DFT results

[harmonic transition-state theory on optB88-vdW//rev-vdW-DF2] elementary step MoO2Br2(ads) + SiH3(ads) → MoO2Br(ads) + SiH3Br(ads) on Mo/Si-terminated tetragonal MoSi2(110) (remark: the same calculation in rev-vdW-DF2 missed its lab check on barriers; close to its periodic image, so may depend on the cell's size): log10 of the forward rate constant in site⁻¹ s⁻¹ at 200 °C and unit coverages = 6.1, log10 of the forward rate constant in site⁻¹ s⁻¹ at 300 °C and unit coverages = 7.4, log10 of the forward rate constant in site⁻¹ s⁻¹ at 400 °C and unit coverages = 8.3, log10 of the reverse rate coefficient in s⁻¹ per surface site at 300 °C, for unit coverages of the reacting species = 8.5
[harmonic transition-state theory on optB88-vdW//rev-vdW-DF2] Si2Cl6* → SiCl2SiCl3* + Cl* step on Ni/Si-terminated NiSi(111) carrying 0.6 preadsorbed 1,4-diisopropyl-1,4-diazabutadiene (iPr-dad) ligands per nm², 1.54 nm² cell, iPr-dad: 1,4-diisopropyl-1,4-diazabutadiene (remark: the same calculation in rev-vdW-DF2 missed its lab check on clean surfaces' barriers; may be too fast, as any rise to the separated fragments isn't counted): log10 of the forward rate coefficient in s⁻¹ at 200 °C = 6.6, log10 of the forward rate coefficient in s⁻¹ at 300 °C = 7.7, log10 of the forward rate coefficient in s⁻¹ at 400 °C = 8.4, common logarithm of the reaction probability per surface collision from the gas phase at 300 °C, layer blocking not included = -2.1
[harmonic transition-state theory on rev-vdW-DF2] the reaction Sc(acac)3* → Sc(acac)2* + acac* on Al/Sc-terminated Al3Sc(111) precovered with 4.9 CH3 per nm², 2.03 nm² cell, acac: acetylacetonate (remark: this method missed its lab check on clean surfaces' barriers; DFT didn't follow the whole path; may be too fast, as any rise to the separated fragments isn't counted): log10 of the forward rate coefficient in s⁻¹ at 200 °C = 2.6, log10 of the forward rate coefficient in s⁻¹ at 300 °C = 4.5, log10 of the forward rate coefficient in s⁻¹ at 400 °C = 5.8, common logarithm of the reaction probability per surface collision from the gas phase at 300 °C, layer blocking not included = -5.6
[harmonic transition-state theory on r2SCAN+rVV10//rev-vdW-DF2] decomposition of surface-bound O3 to surface-bound O2 and O on Ru(0001) with 2.9 coadsorbed PF3 per nm², supercell area of 1.02 nm² (remark: the same calculation in rev-vdW-DF2 missed its lab check on clean surfaces' barriers; an adsorbed state may be short-lived; only a state on top of the layer, and a chemisorbed one may have been missed; it may split as it lands; no saddle was found on the path): log10 of the forward rate coefficient in s⁻¹ at 200 °C = 12.7, log10 of the forward rate coefficient in s⁻¹ at 300 °C = 12.9, log10 of the forward rate coefficient in s⁻¹ at 400 °C = 13.0
[harmonic transition-state theory on RPBE//rev-vdW-DF2] SiH2I2* → SiHI2* + H* step on a CoSi(100) slab with Co/Si termination and 1.3 iPr-amd per nm² already adsorbed, 1.56 nm² cell, iPr-amd: N,N'-diisopropylacetamidinate: log10 of the forward rate coefficient in s⁻¹ at 200 °C = 11.1, log10 of the forward rate coefficient in s⁻¹ at 300 °C = 11.5, log10 of the forward rate coefficient in s⁻¹ at 400 °C = 11.8, common logarithm of the reaction probability per surface collision from the gas phase at 300 °C, layer blocking not included = -4.7
[harmonic transition-state theory on rev-vdW-DF2] reaction Rh(EtCp)(cod)* + O* → Rh(cyclo[C(CHCH3)CHCHCHCH])(cod)* + OH* on Rh(100), cod: 1,5-cyclooctadiene (remark: this method missed its lab check on barriers; an adsorbed state has a lower form, perhaps behind a barrier): log10 of the forward rate constant in site⁻¹ s⁻¹ at 200 °C and unit coverages = 5.0, log10 of the forward rate constant in site⁻¹ s⁻¹ at 300 °C and unit coverages = 6.3, log10 of the forward rate constant in site⁻¹ s⁻¹ at 400 °C and unit coverages = 7.1
[harmonic transition-state theory on rev-vdW-DF2] decomposition of surface-bound HCOOH to surface-bound CHOH and O on Mo(321) with 2.7 coadsorbed CH2CHCH2 per nm², supercell area of 1.11 nm² (remark: this method missed its lab check on clean surfaces' barriers): log10 of the forward rate coefficient in s⁻¹ at 200 °C = 10.9, log10 of the forward rate coefficient in s⁻¹ at 300 °C = 11.2, log10 of the forward rate coefficient in s⁻¹ at 400 °C = 11.5, log10 of the reverse rate coefficient in s⁻¹ per surface site at 300 °C, for unit coverages of the reacting species = 2.1
[harmonic transition-state theory on optB88-vdW//rev-vdW-DF2] reaction Ir(hfac)(CO)2* → Ir(CF3C(O)CC(CF3)O)(CO)2* + H* on Ir(111) precovered with 5.6 NH per nm², 1.61 nm² cell, hfac: hexafluoroacetylacetonate (remark: the same calculation in rev-vdW-DF2 missed its lab check on clean surfaces' barriers; the layer rearranges into a lower form than its reference; the layer has a lower arrangement that the search missed; the barrier may be too high, as the path starts above the reactants' lowest state; counts from the reactant's rearranged layer; the top may be too high, as its layer is in a higher form than the reactant's; the search may have missed a lower arrangement of the layer; may be too fast, as any rise to the separated fragments isn't counted): log10 of the forward rate coefficient in s⁻¹ at 200 °C = -8.3, log10 of the forward rate coefficient in s⁻¹ at 300 °C = -4.6, log10 of the forward rate coefficient in s⁻¹ at 400 °C = -2.0